We ran DFT (LDA) on C54 RuAl2(100) (8.2 Å thin film) and found that its WF is 4.78 eV.
When PdIn2 [I4/mcm, tetragonal] is calculated with DFT (PBEsol), the calculated electronic band gap is 0.00 eV.
We ran optB86b-vdW on SrPd5Bi2 [Immm] and found that its electronic DOS in a window of about ±0.2 eV centered on the Fermi energy is 0.523 states/eV per atom.
We ran DFT (LDA) on Mn3Co2(100) [C2/m, monoclinic] (8.2 Å thin film) (remark: doubtful: it includes the strain energy of another functional's geometry) and found that its γ_surf is 4.54 J/m^2.
When MoRhPt(110) [I4mm, tetragonal] (7.7 Å thin film) is calculated with hybrid DFT (HSE06), the electronic DOS in a window of about ±0.2 eV centered on the Fermi energy is 0.691 states/eV per atom.
We ran DFT (PBEsol) on Pb substituting for In (site 1 of 3) in In5Al2As7 [I-4m2] (1 in 10) (remark: doubtful) and found that its ΔE_sub is 1.11 eV.
When Y3Rh2Ag [P4/mmm] is calculated with MACE-MPA-0 (machine-learned potential), the elastic tensor component C44 is 30.25 GPa, the Poisson's ratio (Hill) is 0.331, the longitudinal wave velocity of the polycrystalline aggregate is 4.062 km s⁻¹, the S-wave velocity of the polycrystalline material is 2.042 km s⁻¹ and the elastic Debye temperature θD is 244.2 K.
When the (110) surface of SrV3O8 [C2/m] (4.7 Å film) is calculated with HISS, the total magnetic moment per atom is 0.08 Bohr magnetons per atom.
When åkermanite-type Sr2CuSi2O7 is calculated with DFT (PBEsol), the total magnetic moment per atom is 0.08 Bohr magnetons per atom.
When a neutral vacant vanadium site (Va(V)) in Zr2V3Pt [P63/mmc, hexagonal] (supercell of 36 atoms) is calculated with DFT (PBEsol), the electronic DOS in a window of about ±0.4 eV centered on the Fermi energy is 1.069 states/eV per atom.
When Ir4CuAl5 [P4/mmm] is calculated with vdW-DF-C09, the electronic DOS in a window of about ±0.2 eV centered on the Fermi energy is 0.197 states/eV per atom.
When substitutional Bi on the Sb site (Bi(Sb)) in CsSnSb [P3m1, trigonal] (on 1 of 9 sublattice sites) is calculated with r2SCAN+D3(BJ) (remark: doubtful: it includes the strain energy of another functional's geometry), the ΔE_sub is 0.21 eV.
We ran hybrid DFT (HSE06) on LaTi2Ga4(100) [I4/mmm, tetragonal] (6.8 Å thin film) and found that its WF is 4.35 eV.
We ran MACE-MPA-0 (machine-learned potential) on Hf6C3O2 [C2/m, monoclinic] and found that its compression modulus is 206 GPa.
We ran r2SCAN+D4 on Te substituting for Se (6-fold site) in Bi8Se3 [C2/m] (1 in 9) and found that its ΔE_sub is 0.43 eV.
We ran DFT (r2SCAN) on WTiSiGe3 [C2, monoclinic] and found that its shortest interatomic distance is 2.521 Å.
When Ba4SeTe3 [Cmmm, orthorhombic] is calculated with DFT (r2SCAN), the a-axis lattice constant is 9.851 Å, the b is 13.92 Å and the unit-cell parameter c is 4.921 Å.
We ran hybrid DFT (HSE06) on substitutional Mo on the Nb site (Mo(Nb)) in cubic perovskite BaNbO3 (on 1 of 8 sublattice sites) (remark: doubtful) and found that its total spin moment per cell is 6 Bohr magnetons.
We ran MACE-MPA-0 (machine-learned potential) on Mg4RhNi [I422] (remark: without LO-TO splitting) and found that its highest optical phonon frequency at Γ is 279 cm-1.
We ran WC on ZnSnF6 [R-3, rhombohedral] and found that its calculated minimum direct band gap is 3.702 eV.
When substitutional Hf on the Zr site (Hf(Zr)) in Mg3Zr2 [R-3m, rhombohedral] (on 1 of 14 sublattice sites) is calculated with DFT (PBEsol), the electronic DOS in a window of about ±0.4 eV centered on the Fermi energy is 0.787 states/eV per atom.
When Ti6CuTeSe [P-6] is calculated with DFT (r2SCAN), the ΔHf is -0.52 eV/atom.
When a (110) slab of Sc4Ru3Si (roughly 9 angstroms thick, using the ordered phase's crystallographic axes, outermost ruthenium atoms replaced by nickel) is calculated with DFT (LDA), the WF is 4.09 eV.
When Sc17TiC12 [C2] is calculated with DFT (PBEsol), the electronic DOS in a window of about ±0.4 eV centered on the Fermi energy is 0.667 states/eV per atom.
We ran optB86b-vdW on Ga substituting for Pb (site 2 of 3) in Pb4SeTe3 [Pmmm] (1 in 16) (remark: doubtful: it includes the strain energy of another functional's geometry) and found that its ΔE_sub is 0.79 eV.
We ran DFT (PBEsol) on ZrTaC(110) [C2/m, monoclinic] (6.1 Å thin film) and found that its electronic DOS in a window of about ±0.2 eV centered on the Fermi energy is 0.944 states/eV per atom.
When MnCoNi2(100) [I4/mmm, tetragonal] (6.9 Å thin film) is calculated with DFT (PBEsol), the γ_surf is 2.68 J/m^2.
When the (010) surface of Ta5W [Cmmm] (13.8 Å film) is calculated with vdW-DF, the electronic DOS in a window of about ±0.2 eV centered on the Fermi energy is 1.227 states/eV per atom.
When substitutional C on the Ga site (C(Ga)) (site 2 of 2) in CaGa4O7 [C2/c, monoclinic] (on 1 of 8 sublattice sites) is calculated with r2SCAN+D3(BJ), the ΔE_sub is 4.65 eV.
We ran r2SCAN+D3(BJ) on a neutral O interstitial defect (O(i)) in Mg2BrI3 [Pm, monoclinic] (supercell of 24 atoms) and found that its max. displacement of host atoms is 0.583 Å.
We ran DFT (PBEsol) on the (100) surface of NbMoO4 [I-4m2] (7.9 Å film) and found that its calculated electronic band gap is 0.00 eV.
We ran hybrid DFT (HSE06) on CaGa2Sn [Pnma] and found that its electronic DOS in a window of about ±0.4 eV centered on the Fermi energy is 0.212 states/eV per atom.